{"compound": "Zn₂CdMgTe₄(112̄0) surface", "space_group": "R3m, no. 160", "system": "film 8.8 angstroms in thickness", "method": "DFT-PBEsol", "calculated smallest direct gap [eV]": 1.845}